Simulation summary

Ba<sub>2</sub>FeScO<sub>6</sub> (space group P6<sub>3</sub>mc); r2SCAN+U with independent particles and r2SCAN+U's gap; electronic contribution to the relative permittivity at the independent-particle level 6.54; optical absorption coefficient α at 589 nm 21.23 per μm; theoretical maximum solar cell efficiency for a film 50 nm thick 17.5 %
(001)-oriented CuZn<sub>2</sub>Au<sub>3</sub>Si<sub>2</sub>Te<sub>8</sub> surface (space group P-4); r2SCAN meta-GGA; specific surface energy 0.33 J/m^2
LaSiO (space group P-3m1); r2SCAN meta-GGA; calculated energy band gap 0.00 eV
Pa2PbC (space group P4/nmm); r2SCAN meta-GGA; density ρ 12.54 g/cm3; formation energy with respect to competing phases 184 meV atom⁻¹; E<sub>coh</sub> 6.00 eV atom⁻¹; electronic density of states at the Fermi level N(E<sub>F</sub>) 1.12 per eV per atom
KNbS<sub>2</sub> (space group P-6m2); r2SCAN+rVV10; density ρ 4.11 g/cm3; formation energy with respect to competing phases -24 meV atom⁻¹; E<sub>coh</sub> 4.89 eV atom⁻¹
Pb4CuSe4Br (space group P3m1); HSEsol; ΔE<sub>f</sub> -0.57 eV atom⁻¹
Pt3Si2 (space group R-3c); r2SCAN meta-GGA; ΔE<sub>f</sub> -0.49 eV atom⁻¹
Cs<sub>2</sub>BeGeTe<sub>4</sub> (space group Fddd), temperature: 300; r2SCAN+rVV10; LTC in the direction of easiest heat flow at room temperature from the phonon Boltzmann equation at the r2SCAN level 0.73 W m-1 K-1; isotopically pure average lattice thermal conductivity at room temperature (r2SCAN, BTE) 0.42 W m-1 K-1; four-phonon contribution to the total scattering rate of heat-carrying phonons at room temperature (BTE, r2SCAN) 16.2 %; cutoff MFP giving half of the total lattice thermal conductivity at room temperature by the BTE with the r2SCAN meta-GGA 3.4 nm; phononic thermal conductivity κ<sub>ph</sub> parallel to the crystallographic a axis at room temperature from the BTE at the r2SCAN level 0.73 W m-1 K-1; BTE-calculated b-direction phonon thermal conductivity κ<sub>ph</sub> at room temperature in r2SCAN 0.29 W m-1 K-1
half-Heusler YPdBi; r2SCAN meta-GGA; ΔE<sub>f</sub> -1.05 eV atom⁻¹
Sm-Pd-Bi compound SmPd₂Bi (space group Fm3̄m), compare: mixture; RPBE (remark: 4f levels left out); electronic band gap from the Hammer–Hansen–Nørskov (RPBE) functional 0.00 eV
CaCd<sub>2</sub>P<sub>2</sub> (space group P-3m1); r2SCAN meta-GGA; density ρ 4.84 g/cm3; formation energy with respect to competing phases -102 meV atom⁻¹; E<sub>coh</sub> 2.92 eV atom⁻¹; vs experiment: density 4.87 g/cm³ (CaAl2Si2 type, X-ray density, X-ray diffraction)
LiCa6In2O6 (space group I4/mmm); a learned potential, harmonic, on a structure that the potential relaxed and DFT didn't; lowest Γ-point optical phonon frequency from a machine-learned potential (negative if imaginary) 54 cm^-1; highest Γ-point phonon frequency without LO-TO splitting (machine-learning potential) 534 cm^-1; phonon ω<sub>min</sub> over cell-doubling q (ML potential, < 0 if imaginary) -21 cm^-1; wavenumber of the largest imaginary mode from a machine-learned force field (written as negative, 0 if absent) -21 cm^-1; maximum phonon frequency (machine-learning potential) 536 cm^-1
Mg3GaO2 (space group P63/mmc); r2SCAN meta-GGA; density ρ 3.95 g/cm3; formation energy with respect to competing phases 121 meV atom⁻¹; E<sub>coh</sub> 4.19 eV atom⁻¹; electronic density of states at the Fermi level N(E<sub>F</sub>) 0.10 per eV per atom
CaTa<sub>2</sub>O<sub>4</sub> (space group Pbcm), temperature: 300; Boltzmann equation in r2SCAN; isotropic average of the lattice thermal conductivity at room temperature at the r2SCAN level 34.8 W m-1 K-1; r2SCAN BTE phonon thermal conductivity κ<sub>ph</sub> in the direction of poorest heat conduction at room temperature 11.03 W m-1 K-1; max/min LTC anisotropy at room temperature (DFT-r2SCAN + BTE) 4.27; r2SCAN BTE mode-averaged phonon linewidth normalized by frequency at room temperature 0.55 %; proportion of κ<sub>L</sub> due to wave-like phonon tunnelling at room temperature (Boltzmann equation, r2SCAN) 0.75 %
BaAg8 (space group Cmcm), (011) surface; r2SCAN meta-GGA; WF 3.60 eV
Sr<sub>6</sub>Ca<sub>2</sub>ScO<sub>9</sub> (space group P-31m); r2SCAN meta-GGA; density ρ 4.75 g/cm3; formation energy with respect to competing phases 76 meV atom⁻¹; E<sub>coh</sub> 5.48 eV atom⁻¹; electronic density of states at the Fermi level N(E<sub>F</sub>) 0.14 per eV per atom
RbB<sub>4</sub>N<sub>4</sub> (space group P-6m2); r2SCAN meta-GGA; spectral width of the transparent region above the lowest plasmon frequency 3.56 eV; width of the spectral range with hyperbolic behavior 0.79 eV; chroma C* 22; CIE L* 46; a* (CIE 1976 L*a*b*) -2; CIE 1976 colour parameter b* 22
Cs<sub>4</sub>SeCl<sub>2</sub> (space group Cmmm); r2SCAN+rVV10; ΔE<sub>f</sub> -1.78 eV atom⁻¹
olivine-type BeAl<sub>2</sub>O<sub>4</sub>; HSE06 hybrid DFT; calculated energy band gap 8.38 eV; vs experiment: band gap 9.0 eV (chrysoberyl, single crystal)
LaNiSn<sub>2</sub> (space group Cmcm); r2SCAN meta-GGA; ρ<sub>el</sub>-ph (T = 300 K, lowest-resistivity direction) 21.67 uOhm cm; ratio of the resistivity along the least conductive direction to that along the most conductive 1.71; ρ<sub>ph</sub>(77 K) from Ziman's formula with r2SCAN 5.36 uOhm cm; r2SCAN phonon-limited TCR at room temperature 0.347 % per K; electron transport lifetime τ<sub>tr</sub> at room temperature (Drude model, r2SCAN) 11.4 fs; ħω_p (r²SCAN) 4.02 eV
PtGa2V2Te7 (space group R3m); r2SCAN+D4; shear modulus 19 GPa; Young's modulus E 49 GPa
Heusler Pd<sub>2</sub>HfAl (space group Fm-3m); r2SCAN meta-GGA; shear modulus 22 GPa; Young's modulus E 63 GPa
W<sub>5</sub>B<sub>4</sub>C (space group P-4m2); r2SCAN meta-GGA; shear modulus 203 GPa; Young's modulus E 514 GPa
M-YNbO<sub>4</sub>; HSEsol; total magnetic moment per atom 0.00 μB/atom
TmTa<sub>5</sub>B<sub>12</sub> (space group R-3m); r2SCAN meta-GGA; atomic volume 9.4 Å³/atom
Sr<sub>3</sub>WO<sub>6</sub> (space group C2/c); r2SCAN+U; density ρ 6.30 g/cm3; formation energy with respect to competing phases -21 meV atom⁻¹
ThCu<sub>2</sub>Sn<sub>2</sub> (space group P4/nmm); r2SCAN+rVV10; atomic volume 20.5 Å³/atom
Y<sub>3</sub>NiRh<sub>2</sub> (space group P-3m1), spin-orbit: if heavy; phonons alone in r2SCAN, at 300 K; intrinsic (phonon-limited) resistivity ρ at room temperature 8.14 uOhm cm; electronic mean free path ℓ at room temperature from r²SCAN, with any spin–orbit coupling correction included 15.6 nm
Na<sub>4</sub>Bi<sub>3</sub> (space group Immm); r2SCAN meta-GGA; spectral width of the transparent region above the lowest plasmon frequency 0.01 eV; width of the spectral range with hyperbolic behavior 2.37 eV; chroma C* 5; CIE L* 81; a* (CIE 1976 L*a*b*) 1; CIE 1976 colour parameter b* -5
KNa<sub>2</sub>AgAu<sub>2</sub>Se<sub>3</sub> (space group C2/m); r2SCANh; high-frequency dielectric constant 4.49; lowest zone-centre optical mode frequency -12 cm^-1; highest Γ-point phonon frequency including LO–TO splitting 258 cm^-1
WBe<sub>2</sub> (space group I4/mmm); r2SCAN meta-GGA; ΔE<sub>f</sub> 0.12 eV atom⁻¹
KNaPtO<sub>2</sub> (space group P2<sub>1</sub>/m); r2SCAN meta-GGA; calculated E<sub>g</sub>^dir 2.22 eV